Computed values

## Ta-Ru-Fe compound Ta₂RuFe₃ in P6₃/mmc, Ru_Fe× defect, 36-atom simulation cell
r2SCAN+rVV10 results
electronic DOS in a window of about ±0.4 eV centered on the Fermi energy: 0.986 states/eV per atom
spin polarization P close to the Fermi level: -0.96 %
net spin magnetization integrated over the cell: 39.09 Bohr magnetons
largest on-site spin moment: 2.550 Bohr magnetons

## scandium hafnium nitride ScHf₃N₂ in P3̄m1, Oᵢ× defect, 36-atom simulation cell
DFT (r2SCAN) results
electronic DOS in a window of about ±0.4 eV centered on the Fermi energy: 0.579 states/eV per atom

## PtPd3Ga4 in R3, neutral Pd vacancy, 32-atom cell, from the pure elements
DFT (r2SCAN) results
formation energy E_f: 1.56 eV

## Ti-V-Rh compound Ti₅VRh₆ in Immm
r2SCAN+D3(BJ) results
E_form: -0.79 eV per atom

## yttrium scandium telluride YScTe in P4/nmm, (100) surface, film 8.4 angstroms in thickness
r2SCAN+SOC results
electronic DOS in a window of about ±0.2 eV centered on the Fermi energy: 0.923 states/eV per atom

## LaAg2SnGe in I4mm, (100) surface, 8.8 Å film
DFT (r2SCAN) results
surface formation energy: 1.10 J/m2

## La2Pt2Pd4B in I4/mmm
MS-PBEl results
electronic DOS in a window of about ±0.4 eV centered on the Fermi energy: 0.349 states/eV per atom

## CdI3 in C2, Cl substituting for I (site 2 of 4), 1 in 36
HSE12s results
calculated largest gap near E_F: 2.417 eV
calculated ε(lowest unoccupied) − ε(highest occupied): 2.417 eV

## Ir-Co-Ni-Ga compound IrCo₂NiGa₄ in R3̄m, (112̄0) surface, film 4.1 angstroms in thickness
hybrid DFT (HSE06) results
remark: doubtful: it includes the strain energy of another functional's geometry
surface formation energy: 1.28 J/m2

## iridium germanide IrGe₄ in P3₁21, Y_Ir defect, 1 out of 6
optB88-vdW results
electronic DOS in a window of about ±0.4 eV centered on the Fermi energy: 0.320 states/eV per atom

## In₇AlP₄As₄ in Pm
DFT-LDA results
remark: doubtful: it includes the strain energy of another functional's geometry
E_form: -0.23 eV per atom

## Mg-Y-Ir-Zn compound MgY₃Ir₃Zn₂ in Amm2
SG4 results
electronic DOS in a window of about ±0.2 eV centered on the Fermi energy: 0.506 states/eV per atom